{"compound": "Cd2ZnAs6", "space_group": "F222, #22", "system": "temperature: 900, bands: hse06, carriers: holes, doping: 19", "method": "strained cells' stresses (r2SCAN+rVV10)", "longitudinal modulus, as AMSET was given it [GPa]": 84}
{"compound": "AlSb", "space_group": "P63mc", "method": "strained cells' stresses (r2SCAN)", "longitudinal modulus, as AMSET was given it [GPa]": 99}
{"compound": "kesterite Ag2ZnGeS4", "method": "strained cells' stresses (r2SCAN)", "longitudinal modulus, as AMSET was given it [GPa]": 90}
{"compound": "InBP2", "space_group": "I-42d, #122", "system": "temperature: 300, bands: hse06, carriers: holes, doping: 19", "method": "strained cells' stresses (r2SCAN+rVV10)", "longitudinal modulus, as AMSET was given it [GPa]": 200}
{"compound": "Ga2MoO6", "space_group": "P42/mnm", "method": "strained cells' stresses (r2SCAN)", "longitudinal modulus, as AMSET was given it [GPa]": 358}
{"compound": "CaPb4Se5", "space_group": "I4/m", "system": "temperature: 600, bands: hse06, carriers: electrons, doping: 19", "method": "strained cells' stresses (r2SCAN+rVV10)", "longitudinal modulus, as AMSET was given it [GPa]": 94}
{"compound": "GaSbO4", "space_group": "I41md", "system": "temperature: 300, bands: hse06, carriers: electrons, doping: 19", "method": "strained cells' stresses (r2SCAN)", "longitudinal modulus, as AMSET was given it [GPa]": 362}
{"compound": "AgCuB2Se4", "space_group": "P222_1, #17", "system": "temperature: 900, bands: hse06, carriers: electrons, doping: 19", "method": "strained cells' stresses (r2SCAN)", "longitudinal modulus, as AMSET was given it [GPa]": 131}
{"compound": "Ca7Ge2Bi2", "space_group": "R-3m, #166", "system": "temperature: 900, bands: hse06, carriers: holes, doping: 19", "method": "strained cells' stresses (r2SCAN)", "longitudinal modulus, as AMSET was given it [GPa]": 63}
{"compound": "MgZn3Sb4", "space_group": "Pc", "system": "temperature: 600, bands: hse06, carriers: holes, doping: 19", "method": "strained cells' stresses (r2SCAN+rVV10)", "longitudinal modulus, as AMSET was given it [GPa]": 90}
{"compound": "Se11S", "space_group": "P2", "system": "temperature: 600, bands: hse06, carriers: holes, doping: 19", "method": "strained cells' stresses (r2SCAN+rVV10)", "longitudinal modulus, as AMSET was given it [GPa]": 35}
{"compound": "MgAl2SnSb4", "space_group": "I-4, #82", "system": "temperature: 600, bands: hse06, carriers: electrons, doping: 19", "method": "strained cells' stresses (r2SCAN+rVV10)", "longitudinal modulus, as AMSET was given it [GPa]": 82}